r2SCAN predicts that an H atom (of a hydroxyl; nearest O at 0.967 and 2.29 Å; its O has In at 2.12 Å (which has 5 O), Zn at 2.19 Å (5 O), In at 2.32 Å (5 O)) at interstitial H (charge -1; as a hydroxyl; nearest metals Zn at 2.4 Å, In at 2.7 Å, Zn at 2.8 Å, In at 2.9 Å and In at 2.9 Å) in reduced-density amorphous InGaZnO₄ (ρ = 5.24 g cm⁻³) (remark: such values missed their lab check, which had only other elements; a learned potential made the glass; it may ionize in a larger cell; metals trap two of the electrons, and in HSE06 such forms are almost never as stable as charge +1) has a NQCC C_Q for ²H of 0.294 MHz and an asymmetry parameter η of the electric field gradient tensor of 0.03.